DFT results

r2SCAN meta-GGA predicts that YMoAlC in Amm2 has a volume of 16.2 Å³ per atom.
r2SCAN meta-GGA predicts that Sc2Mn3Ru in P63/mmc has a calculated band gap of 0.00 eV.
r2SCAN+rVV10 predicts that IrSb2O5 in Pc has an E_f of -1.26 eV/atom.
r2SCAN+rVV10 predicts that Bi2HgSe4 in R-3m has a magnetic moment of 0.00 Bohr magnetons per atom.
r2SCAN meta-GGA gives CuZn2O3 in Pm a density ρ of 5.92 g/cm^3, a decomposition energy (negative if stable) of 94 meV per atom and an atomization energy per atom of 3.81 eV/atom.
HSE06 hybrid DFT predicts that Ba2Zn4Mn2As2Te5 in I-4m2 has a volume of 28.5 Å³ per atom.
r2SCAN+rVV10 predicts that Sn2MoO7 in P1 has an E_f of -1.99 eV/atom.
r2SCAN meta-GGA predicts that NaScGaZr2N5 in R3m has an E_f of -1.50 eV/atom.
r2SCAN meta-GGA gives CoPt4Al3 in I4/mmm a magnetic moment of 0.00 Bohr magnetons per atom.
r2SCAN+U gives SrTi3O4 in P21/m a calculated band gap of 0.22 eV.
r2SCAN meta-GGA predicts that Hf2TiC3 in P-3m1 has a magnetic moment of 0.00 Bohr magnetons per atom.
r2SCAN meta-GGA gives WRe2Os2C in P-6m2 a B_0 of 395 GPa.
r2SCAN meta-GGA gives PbF2 in P42/mnm a magnetic moment of 0.00 Bohr magnetons per atom.
r2SCAN meta-GGA gives TiSnO4 in Cmmm a G of 109 GPa and a Young's modulus of 280 GPa.
r2SCAN meta-GGA gives Nb4VTe4 in P2/m a G of 32 GPa and a Young's modulus of 80 GPa.
r2SCAN meta-GGA gives Ga3AlO6 in C2/c a volume of 10.1 Å³ per atom.
r2SCAN meta-GGA gives Sr3GaO2 in P21/m an E_f of -1.97 eV/atom.
DFT-LDA predicts that Y3FeNi in C2/m has a B_0 of 67 GPa.
r2SCAN meta-GGA gives the HfTi4Mn2 (20-25) surface in R-3m a surface energy per unit area of 1.94 J/m².
r2SCAN+rVV10 predicts that K3SbTe4 in I-43m has a G of 4 GPa and a Young's modulus of 12 GPa.
r2SCAN+rVV10 gives CoHfS3 in P3m1 a density ρ of 5.42 g/cm^3, a decomposition energy (negative if stable) of 25 meV per atom, an atomization energy per atom of 5.44 eV/atom and a DOS(E_F) of 0.09 per eV per atom.
r2SCAN meta-GGA predicts that the (311) surface of Sc2PtAl in Fm-3m has an electron work function of 3.40 eV.
r2SCAN+rVV10 gives CoGeS4 in C2/m a volume of 20.8 Å³ per atom.
r2SCAN meta-GGA gives Ti5W3In2 in Cmmm a density ρ of 9.91 g/cm^3, a decomposition energy (negative if stable) of 39 meV per atom, an atomization energy per atom of 5.36 eV/atom and a DOS(E_F) of 0.67 per eV per atom.